First-principles data

We ran B2GP-PLYP-D3(BJ)//ωB97X-D3(BJ) on dissociative electron ionisation of an isolated SiF(OSiH3) molecule into Si(OSiH3)⁺, atomic fluorine and 2 outgoing electrons (remark: not checked against measurements) and found that its 0 K thermochemical threshold energy is 12.67 eV.
We ran PBE0-D3(BJ)//ωB97X-D3(BJ) on the gas-phase ion-pair formation e⁻ + HfHCl → HfH⁺ + Cl⁻ + e⁻ (remark: not checked against measurements) and found that its 0 K thermochemical threshold energy is 8.48 eV.
When the gas-phase ion-pair formation e⁻ + InF3(PMe3) → InF3⁻ + PMe3⁺ + e⁻ is calculated with PBE0-D3(BJ)//ωB97X-D3(BJ) (remark: not checked against measurements), the 0 K thermochemical threshold energy is 6.79 eV.
We ran B2GP-PLYP-D3(BJ)//ωB97X-D3(BJ) on the gas-phase ion-pair formation e⁻ + InMe(O2CH) → InMe⁺ + O2CH⁻ + e⁻ (remark: not checked against measurements) and found that its 0 K thermochemical threshold energy is 6.81 eV.
We ran CCSD(T)//ωB97X-D3(BJ) on the gas-phase dissociative ionization e⁻ + AlCl(NMe3) → Al(NMe3) + Cl⁺ + 2 e⁻ (remark: not checked against measurements) and found that its 0 K thermochemical threshold energy is 18.07 eV.
When the gas-phase ion-pair dissociation e⁻ + Mg(SiH3)Cl → Mg(SiH3)⁺ + Cl⁻ + e⁻ is calculated with CCSD(T)//ωB97X-D3(BJ) (remark: not checked against measurements), the 0 K thermochemical threshold energy is 7.80 eV.
When the appearance of F⁺ from gaseous CF3OCH3 under electron impact (co-products: CH3OCF2 + 2 e⁻) (parent molecule: methyl trifluoromethyl ether) is calculated with PBE0-D3(BJ)//ωB97X-D3(BJ), the 0 K thermochemical threshold energy is 22.73 eV.
When the gas-phase dissociative ionization e⁻ + TeMe(SMe) → Te(SMe) + CH3⁺ + 2 e⁻ is calculated with PBE0-D3(BJ)//ωB97X-D3(BJ) (remark: not checked against measurements), the 0 K thermochemical threshold energy is 12.09 eV.